Computed values

Zr2Se (space group P6_3/mmc), S at the Se position, 1 of 8 replaced
functional: HSE
substitution energy: -0.48 eV

ThBaCs2S4 (space group P2/m), As at the S position (next to 1 Th), with 25% arsenic
functional: LAK
remark: doubtful
theoretical widest gap near the Fermi level: 0.373 eV

Sc6RuGa2 (space group P-62m), (10-10) surface, 6.6 Å film
functional: HSE
theoretical band gap: 0.00 eV

In3RhCa2 (space group R-3m), Zr at the Ca position, 1 of 8 replaced
functional: r2SCAN+D3(BJ)
density of states within about 0.4 eV of the Fermi level: 0.509 states/eV per atom

GaAlCu2Ir2Zr2 (space group P-4m2)
functional: GGA-PBEsol
density of states within about 0.4 eV of the Fermi level: 0.610 states/eV per atom
energy of mixing from ZrIrCuAl and ZrIrCuGa in the F-43m structure: -1.183 meV/atom

gallium(III) chloride (GaCl3), 2D form
functional: BLYP+D3
ionization energy: 7.63 eV

Nb2TaSc3C6 (space group C2/m), (010)-oriented surface, 4.8 Å thick
functional: GGA-PBEsol
work function: 3.84 eV

NbTiO4 (space group Pmma), (100)-oriented surface, 5.8 Å thick
functional: N12
work function: 4.11 eV